Computed values

* HfGeO4 in I41/a: PBE a-axis lattice constant 4.900 Å, c 10.64 Å [expt.: a = 4.849 Å (scheelite, X-ray diffraction)]
* MoWS3Se in P3m1, P substitutional on S (site 3 of 6), 4.17% P: PBE+D3(BJ) a-axis lattice constant 3.188 Å, c 24.31 Å, ⟨d⟩ from the doped site to its 3 NNs 2.421 Å, volumetric strain based on volume per atom -0.490 %
* GaAlNP in P3m1: PBEsol a-axis lattice constant 3.500 Å, c 5.817 Å
* Al2Cu in P-3m1, Co substitutional on Cu, 1 in 9: r2SCAN a-axis lattice constant 2.813 Å, c 6.171 Å, ⟨d⟩ from the doped site to its 12 NNs 2.653 Å, volumetric strain based on volume per atom -1.217 %
* Ga5AlAs5Sb in P3m1, Ge substituting for As (site 1 of 5), 5% Ge: PBEsol a-axis lattice constant 4.035 Å, c 20.09 Å, ⟨d⟩ from the doped site to its 4 NNs 2.424 Å, volumetric strain based on volume per atom -0.270 %
* Rh3Te4 in C2/m: PBEsol a-axis lattice constant 12.71 Å, lattice parameter b 4.023 Å, c 6.851 Å, mass per unit volume 8.961 g cm⁻³, average nearest-neighbour interatomic distance 2.645 Å, conventional unit-cell parameter β 119.9 °
* Hf4TiSe10 in C2/m: PBE+D3(BJ) a-axis lattice constant 31.79 Å, lattice parameter b 3.674 Å, c 6.027 Å, conventional unit-cell parameter β 90.03 °
* Au2PbP2 in Cmcm, Al substituting for Pb, 25% Al: PBE a-axis lattice constant 3.277 Å, lattice parameter b 11.46 Å, c 11.38 Å, ⟨d⟩ from the doped site to its 9 NNs 3.154 Å, volumetric strain based on volume per atom -1.396 %